Simulation summary

According to DFT-r2SCAN, Ni2As [P4/nmm] has a Ni 3d partial density of states at the Fermi level per eV per Ni atom of 0.95, an As 4s partial density of states at the Fermi level per eV per As atom of 0.078 and an As 4p partial density of states at the Fermi level per eV per As atom of 0.57.
At the DFT-r2SCAN level, ZrCuIn [Cmcm] shows a reflectance at 450 nm of 47 %, a reflectance at 550 nm of 49 %, a reflectance at 633 nm of 52 % and a reflectance at 650 nm of 52 %.